DFT results

crystal & symmetry & case & functional & remark & result \\
\hline
CaSSeY & R3m & +2.4% shear, axes [0001] and [11̄00] & r2SCAN+rVV10 & - & N(E) within ~0.2 eV of EF 0.343 states/eV per atom; average Fermi velocity 6.364 10⁵ m/s; strain energy per atom 2.730 meV per atom; shear stress 1.594 GPa \\
AlNi₃YZn & P2/m & - & BLYP & - & N(E) within ~0.2 eV of EF 0.693 states/eV per atom \\
AsP₂TeY₄ & Cmmm & - & MS0 & - & N(E) within ~0.2 eV of EF 0.211 states/eV per atom \\
AgCaMgY & F4̄3m & +2.4% uniaxial strain parallel to [110] & GGA-PBEsol & - & N(E) within ~0.2 eV of EF 0.747 states/eV per atom; average Fermi velocity 3.971 10⁵ m/s; strain energy per atom 2.644 meV per atom; uniaxial tensile stress (negative in compression) 1.371 GPa \\
Ti2SSe3 & Pm & +3% uniaxial strain along [100] & HSE06+D3(BJ) & - & N(E) within ~0.2 eV of EF 0.115 states/eV per atom; strain energy per atom 2.986 meV per atom; uniaxial tensile stress (negative in compression) 1.482 GPa \\
PtPdNi2Si2 & P4mm & - & rev-vdW-DF2+SOC & - & N(E) within ~0.2 eV of EF 0.161 states/eV per atom \\
cubic Laves phase Co₂Zr & - & - & HSE06 & - & N(E) within ~0.2 eV of EF 0.834 states/eV per atom \\
LuMn₂Si₂ & I4/mmm & - & WC & - & N(E) within ~0.2 eV of EF 0.501 states/eV per atom; spin polarisation of the electronic states near the Fermi level 2.72 %; maximum local spin moment 1.715 μ_B \\
Hf4AgSnN2 & P-6m2 & - & HSE06 & - & N(E) within ~0.2 eV of EF 0.303 states/eV per atom \\
CdNi₆Ti & P4/mmm & - & r2SCAN+rVV10 & - & N(E) within ~0.2 eV of EF 0.679 states/eV per atom; spin polarisation of the electronic states near the Fermi level -75.87 %; maximum local spin moment 0.355 μ_B \\
B₄InTi₃ & Pmmm & - & r2SCAN+SOC & - & N(E) within ~0.2 eV of EF 0.384 states/eV per atom \\
LaNiZn₄ & P6̄m2 & - & SCAN & - & N(E) within ~0.2 eV of EF 0.575 states/eV per atom \\
Co₂CuNb & Fm3̄m & -1.5% (001) biaxial strain & HSE06 & - & N(E) within ~0.2 eV of EF 0.186 states/eV per atom; average Fermi velocity 3.954 10⁵ m/s; strain energy per atom 3.574 meV per atom; average in-plane stress (σxx + σyy)/2 (tensile > 0) -2.670 GPa \\
PtTa & Pmma & - & OFR2 & - & N(E) within ~0.2 eV of EF 0.805 states/eV per atom; average Fermi velocity 3.951 10⁵ m/s \\
Ge₂N₂S & I4/mmm & - & AM05 & - & N(E) within ~0.2 eV of EF 0.401 states/eV per atom \\
AlBNP & Pmm2 & -1% (010) biaxial strain & r²SCAN & - & N(E) within ~0.2 eV of EF 0.146 states/eV per atom; strain energy per atom 1.674 meV per atom; average in-plane stress (σxx + σyy)/2 (tensile > 0) -2.488 GPa \\
C₄NbSiZr₂ & P3m1 & - & optB88-vdW & - & N(E) within ~0.2 eV of EF 0.385 states/eV per atom \\
STi₂ & P6₃/mmc & - & LDA & - & N(E) within ~0.2 eV of EF 0.675 states/eV per atom \\
orthorhombic CuTe & - & +4.5% (001) biaxial strain & HSE12s+SOC & - & N(E) within ~0.2 eV of EF 0.358 states/eV per atom; average Fermi velocity 7.029 10⁵ m/s \\
Mg₅Y₃ & I4/mmm & - & GGA-PBEsol & - & N(E) within ~0.2 eV of EF 0.813 states/eV per atom; Hill shear modulus 25.17 GPa; Hill Young's modulus EH 63.18 GPa; C11 89.14 GPa; C12 0.94 GPa; C13 37.62 GPa \\
Cl₃Pu & P6₃/m & +4.5% (0001) biaxial strain & PBEsol+SOC & doubtful & N(E) within ~0.2 eV of EF 2.054 states/eV per atom \\
CaMg2Pt3 & P4/mmm & on the lattice of CaMg2Au3 & WC & - & N(E) within ~0.2 eV of EF 0.414 states/eV per atom \\
BiCoIn₂Sn & P3m1 & - & GGA-PBEsol & - & N(E) within ~0.2 eV of EF 0.584 states/eV per atom \\
InZn₂Zr & P4/mmm & - & LDA & - & N(E) within ~0.2 eV of EF 0.358 states/eV per atom \\
ZrWS2Te2 & P3m1 & - & r2SCAN+rVV10 & - & N(E) within ~0.2 eV of EF 0.298 states/eV per atom \\
TiCuSiP & P4/nmm & on the lattice of ZrCuSiP & r2SCAN+rVV10 & - & N(E) within ~0.2 eV of EF 0.244 states/eV per atom \\
AlNbPd₂ & P4/mmm & - & r2SCAN+rVV10 & - & N(E) within ~0.2 eV of EF 0.565 states/eV per atom; average Fermi velocity 4.927 10⁵ m/s; intraband plasma frequency ωp (isotropic average) 5.903 eV; Drude ħω_p (ab-plane component) 6.351 eV; Drude plasma frequency for light polarized along c 4.885 eV; product of resistivity and electron mean free path, averaged over directions 9.223 10⁻¹⁶ Ω m² \\
InO₄W & Cmmm & - & TPSS & - & N(E) within ~0.2 eV of EF 0.208 states/eV per atom \\
CoFeSb & P4/nmm & - & HISS & - & N(E) within ~0.2 eV of EF 0.282 states/eV per atom; spin polarisation of the electronic states near the Fermi level -11.44 %; maximum local spin moment 3.246 μ_B \\
HfMoPdTi & F4̄3m & - & GGA-PBEsol & - & N(E) within ~0.2 eV of EF 0.442 states/eV per atom; average Fermi velocity 3.859 10⁵ m/s; Hill shear modulus 76.74 GPa; Hill Young's modulus EH 201.7 GPa; C11 294.5 GPa; C12 124.1 GPa \\
Cu₃GeN & Pm3̄m & - & MS2 & - & N(E) within ~0.2 eV of EF 0.432 states/eV per atom \\
AgHfPd & P4/nmm & - & r²SCAN & doubtful: the average over energy may be far from the value at the Fermi level itself, and can even change the other way & N(E) within ~0.2 eV of EF 0.554 states/eV per atom \\